Simulation summary

CsInI3 [R-3], +1.5% biaxial strain in the (0001) plane, other dimensions held by GGA-PBEsol → total energy per atom referenced to zero strain 2.213 meV/atom, mean in-plane normal stress in the tension-positive convention 0.588 GPa